| crystal | system | method | remark | electronic energy of the singlet relative to the triplet [eV] |
|---|---|---|---|---|
| gaseous Cu(MeCp)2⁺ | triplet, cation of: bis(methylcyclopentadienyl)copper | r²SCAN-D4//ωB97X-D3(BJ) | a ground state's spin is unsure | 0.13 |